Computed values

compound & method & remark & energy barrier for the surface reaction from the adsorbed initial state [eV] \\
\hline
SiICH2CHCH2* → CH2CHCH2* + SiI* on Si-terminated RhSi(011) (MnP type, lattice parameters b < a < c) & optB88-vdW//rev-vdW-DF2 & the same calculation in rev-vdW-DF2 missed its lab check & 0.88 \\